Computed values

* MoMnP (space group Pnma), (012) surface: r2SCAN meta-GGA vacuum work function 4.02 eV
* Sc5Si2Te2 (space group No. 64): r2SCAN meta-GGA mean atomic volume 21.4 Å^3/atom